Simulation summary

Task: estimate the r2SCAN on HSE06 geometries result for F on O's site next to Nb on Hf's site in monoclinic HfO2 [P21/c] (charge +1, spin 1/2, on the O site with 3 Hf at a mean 2.08 Å, about C1 symmetry, nucleus: Hf with 7 O at 2.03 to 2.28 Å, 3.35 Å from the atom with the most spin) (remark: hardly checked against measurements for such a metal; the isotropic part lacks core polarization).
Answer: isotropic hyperfine coupling constant of ¹⁷⁷Hf 11.4 MHz and ¹⁷⁷Hf dipolar HFC A_dip (A∥ = A_iso + 2A_dip) 0.47 MHz